DFT results

Br6 Mg1 Sn1 (P312, trigonal) was studied in PET-MAD-S 1.6 (machine-learned potential), where its lowest zone-center optical phonon frequency (negative if imaginary) equals 64.68 cm-1.

Pb2Zn3SnS6 (P3m1) was studied in DFT (PBEsol), where its lowest zone-center optical phonon frequency (negative if imaginary) equals -56.09 cm-1.

Co2 Fe6 Ni1 Pt3 (Amm2, orthorhombic) was studied in EAM (force field), where its lowest zone-center optical phonon frequency (negative if imaginary) equals 43.51 cm-1.

Ir2PtNi (Pmm2) was studied in MACE-MPA-0 (machine-learned potential), where its lowest zone-center optical phonon frequency (negative if imaginary) equals 88.49 cm-1.

Within PET-OMat-S (machine-learned potential), KCoO2 (P63/mmc) is found to have a lowest zone-center optical phonon frequency (negative if imaginary) of 78.82 cm-1.

MnCu5 (Amm2) was studied in PET-OMat-S (machine-learned potential) (remark: not the ground state), where its lowest zone-center optical phonon frequency (negative if imaginary) equals 94.37 cm-1.

Within hybrid DFT (HSE06), Be1 Ca3 N2 O1 (P4/mmm, tetragonal) is found to have a lowest zone-center optical phonon frequency (negative if imaginary) of 127.9 cm-1.

Ag1 Na1 O6 Ta2 (Amm2, orthorhombic) was studied in DFT (PBEsol), where its lowest zone-center optical phonon frequency (negative if imaginary) equals 15.34 cm-1, its average ε∞ equals 5.929 and its orientationally averaged refractive index in the long-wavelength limit equals 2.435.

Si2H2Cl4 (P21/c) (at 4 GPa) was studied in BLYP+D3(BJ), where its lowest zone-center optical phonon frequency (negative if imaginary) equals 61.11 cm-1.

Within SevenNet-l3i5+D3(BJ) (machine-learned potential), C14 Cl8 S2 (P21/c, monoclinic) is found to have a lowest zone-center optical phonon frequency (negative if imaginary) of 20.01 cm-1.

Within MACE-MPA-0 (machine-learned potential), Fe4 V3 (I4/mmm, tetragonal) is found to have a lowest zone-center optical phonon frequency (negative if imaginary) of 102.9 cm-1.

Ni3Au2Ga2 (R-3m) was studied in hybrid DFT (HSE06), where its lowest zone-center optical phonon frequency (negative if imaginary) equals 60.31 cm-1.

Within SevenNet-l3i5 (machine-learned potential), Ge1 Mo3 Si5 (I4mm, tetragonal) is found to have a lowest zone-center optical phonon frequency (negative if imaginary) of 98.96 cm-1.

Al5 Ge1 Ir4 (Cmmm, orthorhombic) was studied in PET-OMAD-S (machine-learned potential), where its lowest zone-center optical phonon frequency (negative if imaginary) equals -36.03 cm-1.

Within PET-MAD-S 1.6 (machine-learned potential), ZrIrSb (P-62m) is found to have a lowest zone-center optical phonon frequency (negative if imaginary) of -56.63 cm-1.

Ag4 O5 Se1 (I4/m, tetragonal) was studied in PET-OMAD-S (machine-learned potential), where its lowest zone-center optical phonon frequency (negative if imaginary) equals 39.82 cm-1.

Bi4 Sb1 Sc5 (Immm, orthorhombic) was studied in PET-OMat-S (machine-learned potential), where its lowest zone-center optical phonon frequency (negative if imaginary) equals 39.60 cm-1.

Within MACE-MPA-0 (machine-learned potential), MgLuCu2 (Amm2) is found to have a lowest zone-center optical phonon frequency (negative if imaginary) of 85.37 cm-1.

KHfTe2 (R3m) was studied in PET-OMat-S (machine-learned potential), where its lowest zone-center optical phonon frequency (negative if imaginary) equals 83.72 cm-1.

KYbBr3 (Pm-3m) was studied in MACE-MPA-0 (machine-learned potential), where its lowest zone-center optical phonon frequency (negative if imaginary) equals -52.56 cm-1.

Cr1 Hf2 Rh1 (P4/mmm, tetragonal) was studied in PET-OMat-S (machine-learned potential), where its lowest zone-center optical phonon frequency (negative if imaginary) equals 86.42 cm-1.

Within DFT (r2SCAN), O1 Te5 Y4 (C2/m, monoclinic) (remark: doubtful: it relaxed to a cell whose proportions differ from the given one's by over 8%) is found to have a lowest zone-center optical phonon frequency (negative if imaginary) of -51.81 cm-1.

Mo1 Pd5 (P-62m, hexagonal) was studied in HISS, where its lowest zone-center optical phonon frequency (negative if imaginary) equals 102.2 cm-1.

Within MACE-MPA-0 (machine-learned potential), Ni3 Pd2 Pt1 (R-3m, rhombohedral) is found to have a lowest zone-center optical phonon frequency (negative if imaginary) of 75.87 cm-1.

Zr12In2BiAs (Fm-3) was studied in PET-MAD-S 1.6 (machine-learned potential), where its lowest zone-center optical phonon frequency (negative if imaginary) equals 86.39 cm-1.

CaCr2In4 (I4/mmm) was studied in PET-OMat-S (machine-learned potential) (remark: not the ground state), where its lowest zone-center optical phonon frequency (negative if imaginary) equals 37.45 cm-1.

Within rVV10, C8H2I4O4 (C2/m) is found to have a lowest zone-center optical phonon frequency (negative if imaginary) of 29.16 cm-1.

Within DFT (LDA), B20 iron monosilicide (under an applied pressure of 4 GPa) is found to have a lowest zone-center optical phonon frequency (negative if imaginary) of 218.3 cm-1.

Sr2HfNbS6 (P4/mmm) was studied in MACE-MPA-0 (machine-learned potential), where its lowest zone-center optical phonon frequency (negative if imaginary) equals -89.91 cm-1.

Within r2SCAN+D3(BJ), C20H28I2O4 (P21/c) is found to have a lowest zone-center optical phonon frequency (negative if imaginary) of 18.96 cm-1.

Within PET-OMat-S (machine-learned potential), Cu6 Ti5 W1 (Cmmm, orthorhombic) is found to have a lowest zone-center optical phonon frequency (negative if imaginary) of 12.94 cm-1.

Ni5 S1 (C2/m, monoclinic) was studied in DFT (r2SCAN), where its lowest zone-center optical phonon frequency (negative if imaginary) equals -117.1 cm-1.